According to r2SCAN+rVV10, the band of the O-H stretch of OH bonded to Hf (the 2nd highest in wavenumber of 3 such; one mode per cell) at the reacting site before the step Hf-O-H* + Hf(NMe2)4 → Hf-O-Hf(NMe2)3* + HNMe2 (earlier: HfCl4 binds at O-H and loses Cl as HCl, then H2O replaces the grafted group's Cl with OH, releasing HCl (three times)) on low-cristobalite SiO2(101) (single-silanol coverage: 4.9 nm⁻²) (simulation cell of 1.6 nm²) (remark: such values missed their lab check in r2SCAN+rVV10) has a harmonic wavenumber of 3852 cm-1, an anharmonic wavenumber (Morse estimate) of 3667 cm-1 and a harmonic wavenumber with D in place of H of 2806 cm-1.